{"formula": "CoPt3Al4", "sg": "R3", "xc": "LDA (VWN)", "calculated band gap [eV]": 0.00}